First-principles data

MgB2GeO6 (space group R-3) by PBEsol -> average volume per atom 8.7 Å^3/atom
iron gallium selenide FeGa2Se4 (space group I-42m) by r2SCAN -> polycrystalline transverse sound velocity 2.228 km s⁻¹, Debye temperature from elastic constants 254.6 K
zinc rhodium fluoride ZnRhF6 (space group R-3), biaxially strained by +1.6% in the (0001) plane by r2SCAN -> largest on-site spin moment 0.642 μ_B, ΔE vs. the undeformed cell 0.781 meV per atom, average in-plane stress (tensile positive) 0.621 GPa
lanthanum indium sulfide LaInS2 (space group R-3m) by SCAN -> theoretical minimum direct band gap 0.319 eV
SrNiIn3 (space group Fmm2) by HSE06 -> theoretical energy band gap 0.00 eV
Pb2Si3 (space group R-3m) by PET-OMAD-S (machine-learned potential) -> E_f 0.39 eV atom⁻¹
Nb-Ir compound NbIr4 (space group I4/m) by PBEsol -> average volume per atom 14.6 Å^3/atom
BaGeO (space group R-3m), with the lattice vectors of BaGeF by HSE06 -> theoretical energy band gap 0.00 eV
Ga3AlBP5 (space group R3m) by r2SCAN+SOC (remark: doubtful: it includes the strain energy of another functional's geometry) -> E_f -0.39 eV atom⁻¹
Rb2MnI5Br (space group I4mm) by r2SCAN -> net magnetization 0.34 Bohr magnetons per atom
SrN3I (space group P21/m) by r2SCAN+D3(BJ) (remark: without LO-TO splitting) -> top zone-centre optical mode 2143 cm-1
Cu-Zn compound Cu2Zn3 (space group R-3m) by PBEsol (remark: without LO-TO splitting) -> top zone-centre optical mode 207 cm-1